reconstructed β-Ga2O3(010) without any termination, recoil ejection of O from the surface, initial kinetic energy 9.37 eV on the highest O atom (O-Ga bonds to the surface: 2), velocity 25° from the outward normal at a random open azimuth, 1.37 nm² cell, 0 K, one trajectory by r²SCAN molecular dynamics -> sphere-integrated magnetic moment on the O after 6.11 fs 0.00 μ_B, sphere-integrated magnetic moment on the O after 11.99 fs 0.53 μ_B, sphere-integrated magnetic moment on the O after 18.6 fs 0.71 μ_B, sphere-integrated magnetic moment on the O after 28.5 fs 1.10 μ_B, sphere-integrated magnetic moment on the O after 39.74 fs 1.26 μ_B, sphere-integrated magnetic moment on the O after 53.99 fs 1.40 μ_B